Within DFT-r2SCAN, Th2Ge2SiTe (#40) is found to have a lowest plasma frequency of any direction of 0.49 eV, a highest plasma frequency of any direction of 2.44 eV, a plasma frequency along a of 2.44 eV, a plasma frequency along b of 0.49 eV, a plasma frequency along c of 1.58 eV and a root-mean-square Fermi velocity of 3.27 10⁵ m/s.
Re5RuAl7 (#129) was studied in DFT-PBEsol, where its lowest plasma frequency of any direction equals 0.22 eV, its highest plasma frequency of any direction equals 1.64 eV, its plasma frequency along a equals 1.64 eV, its plasma frequency along b equals 1.64 eV, its plasma frequency along c equals 0.22 eV and its root-mean-square Fermi velocity equals 2.84 10⁵ m/s.